Simulation summary

We ran HSE06 on Se1 Te1 Y2 [P4mm, tetragonal] and found that its calculated band gap is 0.0 eV.